Simulation summary

When rhombohedral Au₃Ba (space group R3̄m, rhombohedral) is calculated with r²SCAN, the perceptual lightness L* is 75, the colour parameter a* is 6, the b* (CIELAB color) is 7 and the C* is 9. When Pt2Zn11 (space group I-43m) is calculated with r²SCAN, the perceptual lightness L* is 85, the colour parameter a* is 1, the b* (CIELAB color) is -1 and the C* is 2. We ran r²SCAN on Hf2Ru5AlB2 (space group P4/mbm) and found that its perceptual lightness L* is 72, its colour parameter a* is -1, its b* (CIELAB color) is -3 and its C* is 3. We ran r²SCAN on tetragonal NiMn₂Si (space group I4̄m2, tetragonal) and found that its perceptual lightness L* is 76, its colour parameter a* is 1, its b* (CIELAB color) is 1 and its C* is 2. When tetragonal SnAlPt₂Ca (space group P4/nmm, tetragonal) is calculated with r²SCAN, the perceptual lightness L* is 83, the colour parameter a* is 1, the b* (CIELAB color) is 19 and the C* is 19. When tetragonal NiTa₄Si (space group P4/mcc, tetragonal) is calculated with r²SCAN, the perceptual lightness L* is 79, the colour parameter a* is 0.00, the b* (CIELAB color) is -1 and the C* is 1. When RaCaAs2 (space group P-6m2) is calculated with r²SCAN+rVV10, the perceptual lightness L* is 60, the colour parameter a* is 1, the b* (CIELAB color) is 0.00 and the C* is 1. We ran r²SCAN on orthorhombic ordered Hf₀.₂₅Zr₀.₇₅Ru (space group Pmmm, orthorhombic) and found that its perceptual lightness L* is 76, its colour parameter a* is 2, its b* (CIELAB color) is 2 and its C* is 3. We ran r²SCAN on orthorhombic GaPtYLa (space group Amm2, orthorhombic) and found that its perceptual lightness L* is 76, its colour parameter a* is 1, its b* (CIELAB color) is 13 and its C* is 13. We ran r²SCAN on hexagonal GaRhTa (space group P6̄m2, hexagonal) and found that its perceptual lightness L* is 79, its colour parameter a* is 0.00, its b* (CIELAB color) is -1 and its C* is 1. We ran r²SCAN on Sc3Zr4Al (space group Immm) and found that its perceptual lightness L* is 80, its colour parameter a* is 0.00, its b* (CIELAB color) is -2 and its C* is 2. When orthorhombic Pt₂Sr₃Ge₂ (space group Immm, orthorhombic) is calculated with r²SCAN, the perceptual lightness L* is 78, the colour parameter a* is -3, the b* (CIELAB color) is 1 and the C* is 3.